C at the Σ5 symmetric tilt grain boundary on the (310) plane with [001] tilt axis in fcc Cu, substituting for Cu 1.1 Å from the boundary plane, one solute atom per 0.81 nm²
functional: r2SCAN
remark: this method missed its lab check
solute segregation energy, referenced to an interstitial site in bulk Cu (negative values favour segregation): -0.08 eV

O at the Cu(111)/Ta-terminated rock-salt TaN(111) coincidence interface, one solute atom per 0.72 nm², matched at 13:9 surface cells, rotated by 13.9°, TaN strained by -2.3% and -2.3%
functional: PBEsol
remark: not checked against measurements; an idealized interface, with no sites tried inside the TaN; the partner has distorted
ΔE_seg for the lowest-energy segregation site, bulk Cu interstitial reference (negative = attractive): -2.92 eV

O at the coincidence interface of Cu(111) with N-terminated TiN(111), most stable interstitial site, one solute atom per 0.66 nm², matched at 4:3 surface cells, rotated by 30°, TiN strained by -2.4% and -2.4%
functional: r2SCAN
remark: not checked against measurements; an idealized interface, with no sites tried inside the TiN
solute segregation energy, referenced to an interstitial site in bulk Cu (negative values favour segregation): -0.04 eV

B-doped Cu(111)/bcc Ta(110) coincidence interface, one solute atom per 0.78 nm², matched at 14:10 surface cells, rotated by 10.2°, Ta strained by 3.1% and -2.7%
functional: RPBE
remark: not checked against measurements; an idealized interface, with no sites tried inside the Ta
ΔE_seg for the lowest-energy segregation site, bulk Cu interstitial reference (negative = attractive): -1.84 eV